First-principles data

Y7Au2Te2 (Imm2) | r²SCAN-L | density of states within about 0.4 eV of the Fermi level 0.928 states/eV per atom
Ru3Rh (Imm2) | GGA-PBEsol (remark: without LO-TO splitting) | top optical phonon 262 cm-1
Sc4Pd2Ag (R-3m) | GGA-PBEsol | calculated band gap 0.00 eV
Hf6Ta2C5N3 (Pm), neutral Hf vacancy (site 6 of 6), 32-atom cell, from the pure elements | HSE (remark: doubtful: it includes the strain energy of another functional's geometry) | defect formation energy 6.49 eV
ordered Sn0.5Ge0.1875Si0.3125 (Pm), substitutional indium on the tin site (In_Sn) (site 7 of 8), 1/16 substitution | r²SCAN | density of states within about 0.4 eV of the Fermi level 0.115 states/eV per atom
PdNb2TeSe5 (Cm) | rev-vdW-DF2 (remark: doubtful: it includes the strain energy of another functional's geometry) | energy of formation -0.62 eV/atom
Sn3Ge6Si (Cm), C substituting for Ge (site 2 of 6), 1 in 18 | TPSS | density of states within about 0.4 eV of the Fermi level 0.083 states/eV per atom
ordered HfPtS1.5Se2.5 (Cm), free-standing 2D crystal, 1 monolayer | PET-OMat-S+D3(BJ) (machine-learned potential) | cleavage energy 0.46 J/m2
TiTaNb2Co8 (P-4m2), substitutional lead on the niobium site (Pb_Nb), 1/4 substitution | r²SCAN (remark: doubtful) | net spin moment of the cell 21.17 μB
In2Ga2SSe3 (P3m1), neutral Ga vacancy (site 2 of 4), 48-atom cell | r²SCAN+D3(BJ) (remark: doubtful: the moment doesn't fit the electron count, so bands are partly filled on this k-mesh) | net spin moment of the cell 0.625 μB | largest spin moment on one atom 0.046 μB
K2CoF6 (Fm-3m) | TASK | net moment 0.56 μB/atom
Ti4SnTe8 (R-3m), neutral nitrogen interstitial (N_i), 26 atoms per supercell | PBEsol+DMFT | largest lasting moment of a d shell in the paramagnet 0.404 μB | largest instantaneous moment of a d shell 1.617 μB
ordered Ta0.5Nb0.5Pt3 (Pmm2) | GGA-PBEsol | volume 15.4 Å³/atom
Pb4Ti2ZrSnO12 (Fmm2) | GGA-PBEsol | mean electronic relative permittivity 6.538 | long-wavelength refractive index (mean over directions) 2.557
NiS2(100) (Pnnm), d_slab = 18.1 Å | SOGGA | work function 5.03 eV
HfZrCN (P3m1), neutral Hf vacancy (next to 3 C and 3 N), 32-atom cell | optB88-vdW | density of states within about 0.4 eV of the Fermi level 0.320 states/eV per atom
cubic K3Bi (Fm-3m), neutral Cu interstitial, 32-atom cell, K-rich | HSE (remark: doubtful: it includes the strain energy of another functional's geometry) | defect formation energy 1.46 eV
VMoTaO6(001) (P-421m), d_slab = 17.1 Å | r²SCAN | work function 4.33 eV
Ga6PAs5(010) (Cm), d_slab = 17.9 Å | HSE06@PBE | electron affinity 3.77 eV
Ta2Mo2C3(001) (C2/m), d_slab = 15.6 Å | r²SCAN | mean distance to the nearest neighbour 2.098 Å | distance between the film's outermost nuclei 13.82 Å | shortest distance between two atoms 1.971 Å
RhTeBr (C2/m) | rVV10 | energy of formation -0.55 eV/atom
Ba3Cu2O5 (Immm) | BEEF-vdW | calculated band gap 0.00 eV
MgTe(010) (Pmmn), d_slab = 21.0 Å | LAK | calculated smallest direct gap 3.113 eV; vs experiment: bulk MgTe (zincblende, F-43m): band gap = 3.4 eV (direct, low temperature)
AgAuS2 (C2/m), (010) surface, 7.2 Å film | r²SCAN | mean distance to the nearest neighbour 2.375 Å | distance between the film's outermost nuclei 6.916 Å | shortest distance between two atoms 2.332 Å